DFT results

formula & space group & case & theory & remark & result \\
\hline
MgOs$_{2}$Si$_{2}$ & I4/mmm & - & PBE & - & crystal density 9.47 g/cm^3; ΔE vs. competing phases 35 meV atom⁻¹; cohesive energy 5.77 eV/atom; N(E$_{F}$) 0.29 per eV per atom \\
Pt$_{2}$P & I4/mmm & - & PBE & - & cell volume per atom 16.1 Å³ per atom \\
β-zirconium(II) iodide & - & - & r2SCAN+rVV10 & - & crystal density 5.94 g/cm^3; ΔE vs. competing phases -57 meV atom⁻¹; cohesive energy 4.01 eV/atom \\
K$_{3}$Sm(PO$_{4}$)$_{2}$ & P2$_{1}$/m & - & r2SCAN0 & 4f levels left out & theoretical band gap 8.05 eV \\
dialuminum triselenide (Al$_{2}$Se$_{3}$) & P2$_{1}$ & - & HSEsol & - & net spin moment 0.00 μ_B/atom \\
KLiO & Cmce & - & r²SCAN & - & heat of formation -1.57 eV/atom \\
HfVW & Imma & - & PBE & - & cell volume per atom 17.3 Å³ per atom \\
SbAsO$_{4}$ & C2/c & - & r2SCAN+D4 & - & theoretical lowest direct bandgap 2.18 eV \\
Ag$_{2}$PdCl$_{6}$ & C2/m & - & r²SCAN & - & heat of formation -0.61 eV/atom \\
Sr$_{2}$VO(AsO$_{4}$)$_{2}$ & Cc & - & r2SCAN+U & - & cell volume per atom 13.0 Å³ per atom \\
CuMn$_{2}$Ge$_{2}$O$_{6}$(OH)$_{4}$ & P2$_{1}$/c & double counting: following, kelvin: 600 & PBEsol+DMFT at 600 K, paramagnetic & - & maximum persistent local moment μ$_{loc}$ (one Cartesian component, paramagnetic DMFT) 3.9 μ_B; largest unscreened (instantaneous) local moment along one axis within DMFT 4.00 μ_B \\
V$_{2}$Ru$_{4}$SiAs & P4/mmm & - & r²SCAN & - & maximum atomic magnetic moment μ$_{max}$ 1.68 μ_B; saturation magnetic polarisation J$_{s}$ 0.00 T; magnitude of the spin polarisation P at the Fermi energy 0.0 %; ferromagnetic stabilization energy relative to the lowest competing magnetic order -15 meV per magnetic atom \\
Ni$_{6}$SiAs$_{2}$ & P$\bar{6}$2m & - & PBE & - & heat of formation -0.35 eV/atom \\
ScCrO3 & R3c & - & r2SCAN+rVV10 & - & crystal density 4.61 g/cm^3; ΔE vs. competing phases 36 meV atom⁻¹; cohesive energy 6.47 eV/atom \\
NaCaYF$_{6}$ & P3 & - & HSE06 & - & theoretical lowest direct bandgap 9.82 eV; crystal density 3.99 g/cm^3; ΔE vs. competing phases 0 meV atom⁻¹ \\
Ba$_{2}$YOsO$_{6}$ & Fm$\bar{3}$m & - & r²SCAN & - & degree of spin polarisation of a current flowing in the best direction 0.0 %; maximum altermagnetic spin splitting 0.00 eV; average altermagnetic (AM) splitting of opposite-spin bands 0.000 eV \\